Calculated properties

r2SCAN + spin-orbit coupling run on copper tantalum oxide CuTaO3 (R-3) (remark: The undoped crystal's own electrons and holes change the coefficient by 10 μV/K or more up to 10¹⁸ per cm³ at 900 K, and the second set's often at heavier doping and lower temperature too. Those values hang on the gap, and on giving electrons and holes the same relaxation time. r2SCAN usually makes a gap too narrow. HSE06 gives these bands a gap of 2.93 eV; The holes are so heavy that they may hop rather than move in bands, which the calculation assumes) finished: ni at 900 K = 1.8e+17 cm^-3
HSE06 + spin-orbit coupling run on yttrium selenide YSe2 (P2_1/c) finished: ni at 300 K = 5e+14 cm^-3, ni at 600 K = 2.5e+17 cm^-3, ni at 900 K = 2.5e+18 cm^-3
HSE06 + spin-orbit coupling run on SrAg2SnSe4 (I222) finished: ni at 300 K = 2.5e+13 cm^-3, ni at 600 K = 3.1e+16 cm^-3, ni at 900 K = 4.7e+17 cm^-3
r2SCAN + spin-orbit coupling run on La2ZnSnS5 (Cmc21) (remark: The undoped crystal's own electrons and holes change the coefficient by 10 μV/K or more up to 10¹⁹ per cm³ at 900 K, and the second set's often at heavier doping and lower temperature too. Those values hang on the gap, and on giving electrons and holes the same relaxation time. r2SCAN usually makes a gap too narrow. HSE06 gives these bands a gap of 1.09 eV) finished: ni at 600 K = 6e+16 cm^-3, ni at 900 K = 1.5e+18 cm^-3
HSE06 + spin-orbit coupling run on potassium selenide K2Se2 (P-62m) finished: ni at 900 K = 1.2e+16 cm^-3
r2SCAN + spin-orbit coupling run on delafossite CuTaN2 (remark: The undoped crystal's own electrons and holes change the coefficient by 10 μV/K or more up to 10¹⁸ per cm³ at 600 K and up to 10¹⁹ at 900 K, and the second set's often at heavier doping and lower temperature too. Those values hang on the gap, and on giving electrons and holes the same relaxation time. r2SCAN usually makes a gap too narrow. HSE06 gives these bands a gap of 1.45 eV) finished: ni at 600 K = 8.3e+16 cm^-3, ni at 900 K = 2e+18 cm^-3
HSE06 + spin-orbit coupling run on rhodium antimonide RhSb3 (Im-3) finished: ni at 300 K = 1.6e+17 cm^-3, ni at 600 K = 2.5e+18 cm^-3, ni at 900 K = 9.4e+18 cm^-3
HSE06 + spin-orbit coupling run on Sb2Te5 (C2/m) finished: ni at 300 K = 7.5e+14 cm^-3, ni at 600 K = 2.6e+17 cm^-3, ni at 900 K = 2.6e+18 cm^-3
HSE06 + spin-orbit coupling run on barium scandium tantalum sulfide Ba2ScTaS6 (P2_1/c) finished: ni at 900 K = 2.6e+16 cm^-3
r2SCAN + spin-orbit coupling run on lanthanum titanium arsenide La3TiAs5 (P6_3/mcm) (remark: The undoped crystal's own electrons and holes change the coefficient by 10 μV/K or more up to 10²¹ per cm³ at 300 K, up to 10²¹ at 600 K and up to 10²¹ at 900 K, and the second set's often at heavier doping and lower temperature too. Those values hang on the overlap, and on giving electrons and holes the same relaxation time. r2SCAN can close a real gap. HSE06 gives these bands no gap) finished: ni at 300 K = 1.7e+21 cm^-3, ni at 600 K = 1.7e+21 cm^-3, ni at 900 K = 1.8e+21 cm^-3
r2SCAN + spin-orbit coupling run on PtBe5 intermetallic (F-43m) (remark: The undoped crystal's own electrons and holes change the coefficient by 10 μV/K or more up to 10¹⁹ per cm³ at 300 K, up to 10²⁰ at 600 K and up to 10²⁰ at 900 K, and the second set's often at heavier doping and lower temperature too. Those values hang on the gap, and on giving electrons and holes the same relaxation time. HSE06 gives these bands a gap of 0.31 eV) finished: ni at 300 K = 4.8e+18 cm^-3, ni at 600 K = 4.5e+19 cm^-3, ni at 900 K = 1.3e+20 cm^-3
r2SCAN + spin-orbit coupling run on CuInTeS (Cc) (remark: The undoped crystal's own electrons and holes change the coefficient by 10 μV/K or more up to 10¹⁸ per cm³ at 600 K and up to 10¹⁹ at 900 K, and the second set's often at heavier doping and lower temperature too. Those values, of which some even have their sign reversed, hang on the gap, and on giving electrons and holes the same relaxation time. r2SCAN usually makes a gap too narrow. HSE06 gives these bands a gap of 1.00 eV) finished: ni at 300 K = 1.1e+15 cm^-3, ni at 600 K = 2.3e+17 cm^-3, ni at 900 K = 2e+18 cm^-3
r2SCAN + spin-orbit coupling run on Rh(SO4)F (P-1) (remark: The undoped crystal's own electrons and holes change the coefficient by 10 μV/K or more up to 10¹⁸ per cm³ at 900 K, and the second set's often at heavier doping and lower temperature too. Those values hang on the gap, and on giving electrons and holes the same relaxation time. r2SCAN usually makes a gap too narrow. HSE06 gives these bands a gap of 3.23 eV) finished: ni at 900 K = 8e+16 cm^-3
HSE06 + spin-orbit coupling run on Bi2Te2S (P2_1/m) finished: ni at 300 K = 6.2e+17 cm^-3, ni at 600 K = 1.2e+19 cm^-3, ni at 900 K = 4.8e+19 cm^-3
HSE06 + spin-orbit coupling run on yttrium rhodium telluride YRhTe (F-43m) finished: ni at 600 K = 7.7e+15 cm^-3, ni at 900 K = 2.6e+17 cm^-3
r2SCAN + spin-orbit coupling run on silver tin arsenide AgSn2As3 (Cc) (remark: The undoped crystal's own electrons and holes change the coefficient by 10 μV/K or more up to 10¹⁹ per cm³ at 300 K, up to 10²⁰ at 600 K and up to 10²⁰ at 900 K, and the second set's often at heavier doping and lower temperature too. Those values, of which some even have their sign reversed, hang on the overlap, and on giving electrons and holes the same relaxation time. r2SCAN can close a real gap. HSE06 gives these bands a gap of 0.04 eV) finished: ni at 300 K = 1e+19 cm^-3, ni at 600 K = 2.8e+19 cm^-3, ni at 900 K = 5.9e+19 cm^-3
HSE06 + spin-orbit coupling run on niobium oxide NbO2 (C2/m) finished: ni at 300 K = 1.8e+17 cm^-3, ni at 600 K = 1.4e+19 cm^-3, ni at 900 K = 7.9e+19 cm^-3
HSE06 + spin-orbit coupling run on strontium silver zirconium sulfide Sr2Ag2ZrS5 (C2/m) finished: ni at 600 K = 7.5e+14 cm^-3, ni at 900 K = 6.6e+16 cm^-3
HSE06 + spin-orbit coupling run on ThGeTe (I4/mmm) finished: ni at 300 K = 2.4e+20 cm^-3, ni at 600 K = 3.2e+20 cm^-3, ni at 900 K = 4.2e+20 cm^-3
HSE06 + spin-orbit coupling run on silver palladium oxide Ag2PdO2 (Immm) finished: ni at 600 K = 2.1e+15 cm^-3, ni at 900 K = 1.5e+17 cm^-3
r2SCAN + spin-orbit coupling run on mercury zinc oxide HgZn3O4 (Pmn2_1) (remark: The undoped crystal's own electrons and holes change the coefficient by 10 μV/K or more up to 10¹⁹ per cm³ at 300 K, up to 10²⁰ at 600 K and up to 10²⁰ at 900 K, and the second set's often at heavier doping and lower temperature too. Those values, of which some even have their sign reversed, hang on the gap, and on giving electrons and holes the same relaxation time. r2SCAN usually makes a gap too narrow. HSE06 gives these bands a gap of 1.22 eV) finished: ni at 300 K = 6.9e+17 cm^-3, ni at 600 K = 5.8e+18 cm^-3, ni at 900 K = 1.8e+19 cm^-3
r2SCAN + spin-orbit coupling run on indium selenide InSe2 (C2/m) (remark: The undoped crystal's own electrons and holes change the coefficient by 10 μV/K or more up to 10¹⁸ per cm³ at 600 K and up to 10¹⁹ at 900 K, and the second set's often at heavier doping and lower temperature too. Those values, of which some even have their sign reversed, hang on the gap, and on giving electrons and holes the same relaxation time. r2SCAN usually makes a gap too narrow. HSE06 gives these bands a gap of 0.87 eV) finished: ni at 300 K = 4.5e+14 cm^-3, ni at 600 K = 2.2e+17 cm^-3, ni at 900 K = 2.8e+18 cm^-3
r2SCAN + spin-orbit coupling run on yttrium niobium rhodium antimonide YNbRh2Sb2 (Pmn2_1) (remark: The undoped crystal's own electrons and holes change the coefficient by 10 μV/K or more up to 10¹⁸ per cm³ at 600 K and up to 10¹⁹ at 900 K, and the second set's often at heavier doping and lower temperature too. Those values hang on the gap, and on giving electrons and holes the same relaxation time. HSE06 gives these bands a gap of 1.07 eV) finished: ni at 600 K = 9.5e+16 cm^-3, ni at 900 K = 2.2e+18 cm^-3
HSE06 + spin-orbit coupling run on Ge4Se3S (Pmn21) finished: ni at 600 K = 1.7e+15 cm^-3, ni at 900 K = 1.3e+17 cm^-3